[r2SCAN] water molecule added to amorphous indium–gallium oxide (In:Ga = 2:1), either intact or as two hydroxyl groups, charge 0, as two hydroxyls, with O bonded to Ga at 2.05 Å, In at 2.15 Å, In at 2.35 Å, and O bonded to Ga at 2.10 Å, In at 2.13 Å, In at 2.23 Å (remark: a learned potential made the glass): highest harmonic frequency from a partial Hessian of the defect atoms only = 3279 cm⁻¹, ⟨q_Bader⟩ of those O atoms = -1.30 e
[r2SCAN] interstitial O in a-InGaZnO4 cooled at a rate of 3 K ps⁻¹, charge -2, as an oxide ion, with O bonded to Ga at 1.81 Å, Ga at 1.86 Å, In at 2.09 Å (remark: a learned potential made the glass): highest harmonic frequency from a partial Hessian of the defect atoms only = 712 cm⁻¹, Bader effective charge of that O = -1.32 e
[r2SCAN] interstitial F in amorphous In-Ga-Zn oxide (In:Ga:Zn = 2:2:1), charge -1, as a fluoride ion, with F bonded to Zn at 2.00 Å, In at 2.20 Å, In at 2.47 Å (remark: a learned potential made the glass): highest harmonic frequency from a partial Hessian of the defect atoms only = 375 cm⁻¹, Bader effective charge of that F = -0.80 e
[r2SCAN] Cl-for-O substitution in amorphous Ga-Zn oxide with 2 Ga to every 1 Zn, charge -1, as a chloride ion, with two electrons trapped near it, with Cl bonded to Ga at 2.27 Å, Ga at 2.46 Å (remark: a learned potential made the glass): highest harmonic frequency from a partial Hessian of the defect atoms only = 287 cm⁻¹, Bader effective charge of that Cl = -0.63 e
[r2SCAN] water molecule added to amorphous gallium–zinc oxide (Ga:Zn = 1:2), either intact or as two hydroxyl groups, charge 0, as two hydroxyls, with O bonded to Ga at 1.92 Å, Zn at 2.00 Å, Zn at 2.19 Å, and O bonded to Ga at 1.86 Å, Zn at 1.95 Å (remark: a learned potential made the glass): highest harmonic frequency from a partial Hessian of the defect atoms only = 3387 cm⁻¹, ⟨q_Bader⟩ of those O atoms = -1.30 e